According to HISS, V_SiH_2 near the interface of amorphous SiO2 on amorphous InGaZnO4 (1.8 Å into the amorphous SiO2 from interface 1) (remark: one site in one model; includes a wider rearrangement of the stack; an unsure charge correction; the same calculation in HSE06 missed its lab check) has a transition level above valence band of amorphous InGaZnO4 (0/-2) of 2.25 eV. According to HISS, interstitial oxygen near the interface between amorphous Al2O3 and the underlying amorphous InGaZnO4 (0.9 Å into the amorphous Al2O3 from interface 2, bonded to 2 O at charge +2, bonded to 3 Al at charge -2) (remark: one site in one model; not converged with the cell's size; its depth differs with its charge; the same calculation in HSE06 missed its lab check) has a transition level above valence band of amorphous InGaZnO4 (+1/0) of 1.74 eV. At the r2SCAN level, Mg on Ga's site near the interface of amorphous HfO2 on amorphous InGaZnO4 (3.1 Å into the amorphous InGaZnO4 from interface 1) (remark: one site in one model; the glass itself may hold the carrier; includes a wider rearrangement of the stack; involves a charge at which the stack's own anions bond to each other; the same calculation in HSE06 missed its lab check) shows a transition level above valence band of amorphous InGaZnO4 (+1/-1) of 0.64 eV.